Simulation summary

At the r2SCAN+rVV10 level, Chevrel-phase MgMo3Se4 (P-1, #2) shows a formation energy of -0.77 eV per atom.